## amorphous Al<sub>2</sub>O<sub>3</sub> surface with an OH density of 7.2 nm⁻², reaction C6H6O3P* + H* → C6H6 + HO3P* at a full inhibitor layer of phenylphosphonic acid (bound by PhPO3H2 + OH* → PC6H6O3* + H2O; 3.6 per nm²), 1.11 nm² cell
transition-state theory on ωB97M-V//r2SCAN+rVV10 results
remark: r2SCAN+rVV10 missed its lab check on layers' densities and losses; a higher saddle may lie on the way; one patch of a glass that a learned potential made; the slab has a lower form
Arrhenius parameter E<sub>a</sub> for the forward rate constant at 250 °C: 2.82 eV
log10 of the first-order rate constant of the forward reaction in s⁻¹ at 250 °C: -14.0
log10 of the backward rate constant (s⁻¹) at 250 °C: -18.9